Formula	System	Theory	Remark	Result
Zn interfacial diffusion along the coincidence boundary between Cu(111) and 3C-SiC(111) terminated by Si	matched at 13:9 surface cells, rotated by 13.9°, SiC strained by -1.4% and -1.4%	RPBE	the same calculation in r2SCAN missed its lab check; an idealized interface	segregation energy from its most stable site in bulk Cu (negative if bound) -0.02 eV
interfacial diffusion of Zr at the Cu(111)/α-Al2O3(0001) coincidence interface with Al termination	matched at 13:4 surface cells, rotated by 13.9°, Al2O3 strained by -4.2% and -4.2%	PBEsol	the same calculation in r2SCAN missed its lab check; an idealized interface; metastable, as the host can rebuild around the defect; the cell's two interfaces act on each other across the thin layer	segregation energy from its most stable site in bulk Cu (negative if bound) -2.90 eV
hafnium interfacial diffusion at the coincidence-lattice interface of Cu(111) against Ta-terminated WC-type TaN(0001)	matched at 4:3 surface cells, rotated by 30°, TaN strained by -0.6% and -0.6%	RPBE	the same calculation in r2SCAN missed its lab check; an idealized interface	segregation energy from its most stable site in bulk Cu (negative if bound) -0.27 eV
Co diffusion along the coincidence interface of Cu(111) with Al-terminated wurtzite AlN(0001)	matched at 13:9 surface cells, rotated by 13.9°, AlN strained by -2.2% and -2.2%	RPBE	the same calculation in r2SCAN missed its lab check; an idealized interface	segregation energy from its most stable site in bulk Cu (negative if bound) -0.07 eV
Ti-decorated Σ7 twist boundary on (111) in face-centered cubic Cu	0.86 solute atoms per nm²	PBEsol	the same calculation in r2SCAN missed its lab check	segregation energy from its most stable site in bulk Cu (negative if bound) (most stable site) -0.21 eV
S diffusion along the coincidence interface of Cu(111) with Ta-terminated trigonal Ta2N(0001)	matched at 13:9 surface cells, rotated by 13.9°, Ta2N strained by -1.2% and -1.2%	RPBE	the same calculation in r2SCAN missed its lab check; an idealized interface	segregation energy from its most stable site in bulk Cu (negative if bound) -1.07 eV
Zn diffusion along the coincidence interface of Cu(001) with TiN(001)	matched at 13:9 surface cells, rotated by 33.7°, TiN strained by 1.5% and 1.5%	PBEsol	the same calculation in r2SCAN missed its lab check; an idealized interface	segregation energy from its most stable site in bulk Cu (negative if bound) -0.13 eV
Co diffusion along the coincidence interface of Cu(111) with two sheets of 2H-MoS2	matched at 19:12 surface cells, rotated by 6.6°, MoS2 strained by -0.2% and -0.2%	r2SCAN+rVV10	the same calculation in r2SCAN missed its lab check; an idealized interface	segregation energy from its most stable site in bulk Cu (negative if bound) -0.03 eV